Calculated properties

- rocksaline MgWN$_2$, biaxially strained by +1% in the (0001) plane: LDA directionally averaged hole effective mass (harmonic mean) 0.353 m_e
- Ta$_2$O$_5$ (tantala) (space group Pbam, No. 55), ε_[100] = -1%, uniaxial: r2SCAN (remark: doubtful) directionally averaged hole effective mass (harmonic mean) 4.492 m_e
- NaLiSnTeO6 (space group R3): r2SCAN (remark: doubtful) directionally averaged hole effective mass (harmonic mean) 5.867 m_e
- Cu$_3$NbSe$_3$Te (space group R3m, No. 160): vdW-DF directionally averaged hole effective mass (harmonic mean) 0.666 m_e
- LaAgTiO$_4$ (space group P4/nmm, No. 129): r2SCAN directionally averaged hole effective mass (harmonic mean) 1.427 m_e
- Si3GeC2 (space group Cmc21): LDA directionally averaged hole effective mass (harmonic mean) 0.591 m_e
- Al$_3$B$_2$As$_5$ (space group I-4m2, No. 119): SCAN directionally averaged hole effective mass (harmonic mean) 0.281 m_e
- Pb$_3$Cd$_3$SSe$_5$ (space group P3m1, No. 156): LDA directionally averaged hole effective mass (harmonic mean) 0.955 m_e
- TlAgCdS$_2$ (space group P2/c, No. 13), in the unit cell of KAgCdS$_2$: LDA directionally averaged hole effective mass (harmonic mean) 0.864 m_e
- InPS (space group C2/m, No. 12): TASK directionally averaged hole effective mass (harmonic mean) 1.327 m_e
- Li2UO4 (space group Cmmm): PBEsol directionally averaged hole effective mass (harmonic mean) 2.582 m_e, isotropic shear modulus μ (Hill approximation) 25.95 GPa, E$_{VRH}$ 66.53 GPa, VRH Poisson's ratio 0.282, polycrystalline longitudinal elastic wave velocity v$_l$ 3.802 km s⁻¹
- ordered BaLi$_2$SnSe$_{0.5}$S$_{2.5}$Te (space group Cm, No. 8): HLE16 directionally averaged hole effective mass (harmonic mean) 1.165 m_e